{"compound": "antifluorite Li2Te", "space_group": "Fm-3m", "method": "DFT (r2SCAN)", "magnetization M [μ_B/atom]": 0.00}
{"compound": "hexagonal CrAs", "space_group": "P6_3/mmc, No. 194", "method": "DFT (PBE)", "magnetization M [μ_B/atom]": 0.00, "expt.": "CrAs (zincblende, F-43m): saturation moment per atom 1.5 μB (film, 300 K, epitaxial on GaAs(001), field in plane, SQUID magnetometry)"}
{"compound": "tetragonal Li2CrN2", "space_group": "P-4m2, No. 115", "method": "DFT (r2SCAN)", "magnetization M [μ_B/atom]": 0.40}
{"compound": "CuAs4Br", "space_group": "P-1", "method": "DFT (r2SCAN)", "magnetization M [μ_B/atom]": 0.00}
{"compound": "NiGeSi2", "space_group": "R-3m", "method": "DFT (PBE)", "magnetization M [μ_B/atom]": 0.00}
{"compound": "tetragonal FrFeF4", "space_group": "P4/mmm, No. 123", "method": "r2SCAN+U", "magnetization M [μ_B/atom]": 0.00}
{"compound": "tetragonal AgMgAlF6", "space_group": "P4/nmm, No. 129", "method": "DFT (r2SCAN)", "magnetization M [μ_B/atom]": 0.00}
{"compound": "tetragonal Sr2TlBi5", "space_group": "I4/mmm, No. 139", "method": "DFT (r2SCAN)", "magnetization M [μ_B/atom]": 0.00}
{"compound": "orthorhombic Sb2OS2", "space_group": "Pccn, No. 56", "method": "r2SCAN+D4", "magnetization M [μ_B/atom]": 0.00}
{"compound": "orthorhombic Li2CO3", "space_group": "Cmc2_1, No. 36", "method": "DFT (r2SCAN)", "magnetization M [μ_B/atom]": 0.00}
{"compound": "cubic Cs2ScInF6", "space_group": "Fm-3m, No. 225", "method": "DFT (r2SCAN)", "magnetization M [μ_B/atom]": 0.00}
{"compound": "monoclinic Na2SnO3", "space_group": "C2/m, No. 12", "method": "DFT (r2SCAN)", "magnetization M [μ_B/atom]": 0.00}